DFT results

crystal & system & functional & remark & Bader charge of Sb (with the core hole, counting its charge) [e] & adsorbate's gain of Bader electrons with the core hole (which overstates the charge transfer) \\
\hline
silanol-terminated SiO$_{2}$ (α-cristobalite, (101) face) with 4.9 single ≡Si–OH sites per nm² & Sb atom (in C6H18Cl2GeSbSi2; bonded to Ge and 2 Si) of the adsorbed product of the step O-GeCl3* + Sb(SiMe3)3 → O-GeCl2(Sb(SiMe3)2)* + SiMe3Cl (earlier: GeCl4 binds at O-H and loses Cl as HCl), areal coverage of 0.61 per square nanometer & r2SCAN on r2SCAN+rVV10 geometries & the product may have lower forms; less sure, as electrons probably drifted into a level that the hole pulls down & -0.31 & 0.12 \\